First-principles data

MgCu2SnSe4 (Pmn2_1, #31) / PET-OMat-S (machine-learned potential) / lowest optical phonon frequency at Γ (imaginary shown as negative) 37.67 1/cm
Zr2NbRh (P4/mmm, #123) / PET-OMAD-S (machine-learned potential) / lowest optical phonon frequency at Γ (imaginary shown as negative) 113.9 1/cm
Zr2Rh2Ag (P4/mbm, #127) / PBEsol / lowest optical phonon frequency at Γ (imaginary shown as negative) -27.23 1/cm
MnAuZn2 (I-4m2, #119) / PBEsol / lowest optical phonon frequency at Γ (imaginary shown as negative) 121.3 1/cm
CdZn4SeTe4 (R3m) / Stillinger-Weber (force field) / lowest optical phonon frequency at Γ (imaginary shown as negative) 34.49 1/cm
ZrAuIn (P6_3mc, #186) / PBEsol / lowest optical phonon frequency at Γ (imaginary shown as negative) 67.55 1/cm
Rh5NiAl4 (P4/mmm) / PBEsol / lowest optical phonon frequency at Γ (imaginary shown as negative) 76.48 1/cm
Sc2PdAg (P4/mmm, #123) / PBEsol / lowest optical phonon frequency at Γ (imaginary shown as negative) 88.92 1/cm
Ti2VCN2 (I4/mmm) / SevenNet-0 (machine-learned potential) / lowest optical phonon frequency at Γ (imaginary shown as negative) 138.9 1/cm
Ni2AgCuIn8 (P422, #89) / MACE-MPA-0 (machine-learned potential) / lowest optical phonon frequency at Γ (imaginary shown as negative) 48.66 1/cm
Fe7Pt6 (R-3m, #166) / MEAM (force field) / lowest optical phonon frequency at Γ (imaginary shown as negative) 87.73 1/cm
Ta2VFe (P4/mmm, #123) / PBEsol / lowest optical phonon frequency at Γ (imaginary shown as negative) 106.7 1/cm